First-principles data

gas-phase ZrF4 + Al(CH3)3 ligand-exchange product complex before dissociation into Zr(CH3)F3 and Al(CH3)2F, spin multiplicity 1; r²SCAN-D4//ωB97X-D3(BJ) (remark: not checked against measurements); ΔH_298 with respect to the isolated reactants -130.9 kJ/mol
an intermediate of the gas-phase ligand exchange Al(C2H5)3 + Al(CH3)3 → Al(C2H5)2(CH3) + Al(C2H5)(CH3)2, singlet, with both the old and the new bonds; PBE0-D3(BJ)//ωB97X-D3(BJ) (remark: not checked against measurements); ΔH_298 with respect to the isolated reactants -98.5 kJ/mol
reactant complex (RC) for the abstraction InF3(g) + SiCl3(g) → InF2(g) + SiCl3F(g), doublet state; r²SCAN-D4//ωB97X-D3(BJ) (remark: not checked against measurements); ΔH_298 with respect to the isolated reactants -43.7 kJ/mol
reactant complex of the gas-phase reaction HfCpCl3 + C6H5OH → Hf(OC6H5)Cl3 + CpH, singlet; second reactant: a molecular model of a phenolic hydroxyl; surface modeled: an oxidised carbon mask, or a resist; PW6B95-D3(BJ)//ωB97X-D3(BJ) (remark: not checked against measurements); ΔH_298 with respect to the isolated reactants -35.6 kJ/mol
reactant complex of the gas-phase abstraction Ir(EtCp)(chd) + OH → Ir(cyclo[C(CHCH3)CHCHCHCH])(chd) + H2O, doublet; chd: 1,3-cyclohexadiene; ωB97M-V//ωB97X-D3(BJ) (remark: not checked against measurements); ΔH_298 with respect to the isolated reactants -61.8 kJ/mol
gas-phase MoOCl3 + CH3 abstraction product complex before separation into MoOCl2 and CH3Cl, S = 1; PW6B95-D3(BJ)//ωB97X-D3(BJ) (remark: not checked against measurements); ΔH_298 with respect to the isolated reactants -65.2 kJ/mol
reactant complex of the gas-phase ligand exchange Ir(acac)(CO)2 + Al(C2H5)3 → Ir(C2H5)(CO)2 + Al(C2H5)2(acac), singlet; acac: acetylacetonate; r²SCAN-D4//ωB97X-D3(BJ) (remark: not checked against measurements); ΔH_298 with respect to the isolated reactants -51.1 kJ/mol
product complex of the gas-phase ligand exchange IrCp(CO)2 + Al(CH3)3 → Ir(CH3)(CO)2 + Al(CH3)2Cp, spin multiplicity 1; PW6B95-D3(BJ)//ωB97X-D3(BJ) (remark: not checked against measurements); ΔH_298 with respect to the isolated reactants -3.4 kJ/mol
product complex of the gas-phase protolysis Pt(MeCp)(CH3)3 + CH3OH → Pt(CH3O)(CH3)3 + MeCpH, singlet; MeCpH: 1-methylcyclopentadiene; PW6B95-D3(BJ)//ωB97X-D3(BJ) (remark: not checked against measurements); ΔH_298 with respect to the isolated reactants 73.9 kJ/mol
entrance-channel complex of the gas-phase SiH2Cl2 + AlH3 → SiH3Cl + AlH2Cl exchange reaction, spin multiplicity 1; PBE0-D3(BJ)//ωB97X-D3(BJ) (remark: not checked against measurements); ΔH_298 with respect to the isolated reactants -37.8 kJ/mol
reactant complex of the gas-phase reaction HfCpCl3 + HOSiH2OSiH2OH → Hf(OSiH2OSiH2OH)Cl3 + CpH, singlet; second reactant: a molecular model of a pair of neighbouring silanols; surface modeled: silica; PW6B95-D3(BJ)//ωB97X-D3(BJ) (remark: not checked against measurements); ΔH_298 with respect to the isolated reactants -98.9 kJ/mol
TiF4···HN(CH3)2 reactant complex on the gas-phase protonolysis pathway to Ti(N(CH3)2)F3 + HF, spin multiplicity 1; r²SCAN-D4//ωB97X-D3(BJ) (remark: not checked against measurements); ΔH_298 with respect to the isolated reactants -93.5 kJ/mol